Computed values

O4 Sn1 W1 (#52), +2.25% (100) biaxial strain, out-of-plane dimension fixed | HSE06 | lowest optical phonon at the zone centre (negative if imaginary) -54.86 cm⁻¹
Ag1 Ca1 Sb1 (#186) | SevenNet-0+D3(BJ) (machine-learned potential) | shear modulus (Hill average) 19.43 GPa | Young's modulus (Hill average) 52.06 GPa | elastic constant C11 90.76 GPa | elastic constant C12 62.43 GPa | elastic constant C13 36.41 GPa | elastic constant C33 60.32 GPa
RhGaS (Pmn21) | HSE06 | calculated smallest direct gap 1.090 eV | hole mass (harmonic mean over directions) 0.434 m_e | shear modulus (Hill average) 71.41 GPa | Young's modulus (Hill average) 179.8 GPa | Poisson's ratio (Hill average) 0.259 | longitudinal speed of sound in a polycrystal 5.580 km/s
O6 Sn1 Sr2 Zr1 (#12) | HSE06 | calculated smallest direct gap 5.785 eV